With GGA-PBEsol, we obtain for VNiGa intermetallic [#187] a D(E) averaged from about 0.2 eV below to about 0.2 eV above EF of 1.065 states/eV per atom, a Fermi velocity averaged over the Fermi surface of 1.889 10⁵ m/s, a G_VRH of 75.64 GPa, a Young's modulus (Voigt–Reuss–Hill average) of 199.6 GPa, a C11 of 323.4 GPa and a C12 of 162.5 GPa.
With DD-r²SCANH, we obtain for Mg3SSe2 [#9] a calculated largest spacing between adjacent energy levels near the Fermi level of 4.795 eV and a calculated highest occupied to lowest unoccupied eigenvalue gap of 4.795 eV.
With HSEsol, we obtain for a (110)-oriented surface of Ta2MoMn intermetallic [#123] (11.0 Å film) a WF of 4.77 eV.
Calculations on a (110)-oriented surface of OsAl intermetallic [#221] (12.7 Å film) with HSE06 hybrid DFT yield a D(E) averaged from about 0.2 eV below to about 0.2 eV above EF of 0.613 states/eV per atom.
With HSE06 hybrid DFT, we obtain for a Fe_Sn center in stannite Ag2ZnSnS4 (1 in 4) a calculated largest spacing between adjacent energy levels near the Fermi level of 1.224 eV, a calculated highest occupied to lowest unoccupied eigenvalue gap of 0.000 eV, a net spin magnetic moment per cell of 4 Bohr magnetons and a largest atomic spin magnetic moment of 3.795 Bohr magnetons.
Calculations on a (010)-oriented surface of tungsten molybdenum germanide WMo2Ge6 [#69] (8.2 Å film) with r2SCAN meta-GGA yield a WF of 4.52 eV.
Calculations on BaSr3Sb2O [#107] with SevenNet-l3i5 (machine-learned potential) yield a lowest optical phonon frequency at Γ (imaginary shown as negative) of 48.07 cm^-1.
With DFT-LDA, we obtain for a (001)-oriented surface of zirconium zinc oxide Zr3Zn2O [#213] (3.6 Å film) (remark: doubtful: it includes the strain energy of another functional's geometry) a γ_surf of 2.12 J m⁻².
With HSEsol, we obtain for a (010)-oriented surface of magnesium cadmium oxide MgCdO2 [#59] (9.0 Å film) a calculated smallest valence-to-conduction band gap at the same k-point of 2.954 eV.
Calculations on Hf2NbGa intermetallic [#123] with HSE06 hybrid DFT yield a calculated bandgap of 0.00 eV.
With HSEsol, we obtain for a (110)-oriented surface of Sc5Co4Ga intermetallic [#123] (6.6 Å film) a WF of 4.13 eV.
Calculations on a Si_Al center (site 2 of 2) in Al4TiGeO10 [#38] (25% Si) with TASK yield a calculated highest occupied to lowest unoccupied eigenvalue gap of 0.000 eV.
With r²SCAN+rVV10, we obtain for Au substituting for Pd (site 1 of 4) in MoPd9Ag2 [P4/mmm] (1 in 18) a D(E) averaged from about 0.4 eV below to about 0.4 eV above EF of 0.904 states/eV per atom.
Calculations on S substituting for C (next to 2 Ge and 2 Si) in Ge3Si7C2 [Cm] (1 in 6) with TM (remark: doubtful: it includes the strain energy of another functional's geometry) yield an energy of substitution of -0.42 eV.
With GGA-PBEsol, we obtain for a (110)-oriented surface of La5As4S [#139] (12.1 Å film) a D(E) averaged from about 0.2 eV below to about 0.2 eV above EF of 0.245 states/eV per atom.
Calculations on a neutral V_S center (site 5 of 6) in Ta3WS6Te2 [#1] (24-atom cell) with rVV10 yield a D(E) averaged from about 0.4 eV below to about 0.4 eV above EF of 0.542 states/eV per atom.
With vdW-DF2, we obtain for an Al_O center (site 2 of 2) in strontium nickel oxide SrNi4O8 [#166] (1 in 16) a net spin magnetic moment per cell of 6.999 Bohr magnetons and a largest atomic spin magnetic moment of 1.402 Bohr magnetons.
With r²SCAN+D3(BJ), we obtain for an As_N center (next to 1 Ge and 3 Sc) in Sc6ZnGeN8 [#111] (1 in 16) a calculated largest spacing between adjacent energy levels near the Fermi level of 1.873 eV and a calculated highest occupied to lowest unoccupied eigenvalue gap of 1.873 eV.
Calculations on a (11-20)-oriented surface of calcium silver sulfide CaAg2S2 [#164] (8.3 Å film) with r²SCAN+SOC yield an electron affinity χ of 3.48 eV.
Calculations on YLuCl2Br4 [C2] with optB88-vdW yield a V/N of 30.8 A^3/atom.
Calculations on a film with its surfaces parallel to the (0001) planes of CoNi2 intermetallic (about 12 Å thick ({111} on the underlying cubic axes), with Pt for the outermost Ni) with GGA-PBEsol yield a D(E) averaged from about 0.2 eV below to about 0.2 eV above EF of 1.146 states/eV per atom, a spin polarization near the Fermi level of -70.10 % and a largest atomic spin magnetic moment of 1.769 Bohr magnetons.
Calculations on the strontium palladium phosphide SrPd2P4 [#139] with r2SCAN meta-GGA yield a C33 of 152.2 GPa, a C44 of 30.66 GPa, a Poisson's ratio (Hill) of 0.331, a vL (polycrystal) of 5.373 km s⁻¹, a vt (polycrystal) of 2.699 km s⁻¹ and a θD from elastic constants of 335.4 K.
Calculations on a Ga_Si center (site 2 of 2) in Hf3Si3N8 [#5] (1 in 6) with r2SCAN meta-GGA yield a net spin magnetic moment per cell of 1 Bohr magnetons and a largest atomic spin magnetic moment of 0.201 Bohr magnetons.
Calculations on the rubidium potassium tin iodide RbK3Sn2I12 [#1] with MACE-MPA-0 (machine-learned potential) yield a ΔEf of -1.03 eV atom⁻¹.